DFT results

- TiTa<sub>2</sub>O<sub>6</sub> in P4<sub>2</sub>/mnm: r²SCAN+U theoretical energy gap 0.43 eV